Simulation summary

compound & symmetry & method & computed E_gap [eV] \\
\hline
trigonal Ca2NF (calcium nitride fluoride) & P-3m1 & HSE06@PBE & 2.58 \\